{"formula": "monoclinic CaBiF5", "sg": "C2/c", "xc": "SOGGA", "E_form [eV atom⁻¹]": -3.00}
{"formula": "rhombohedral SrIrF6", "sg": "R-3", "xc": "SevenNet-l3i5 (machine-learned potential)", "E_form [eV atom⁻¹]": -2.47}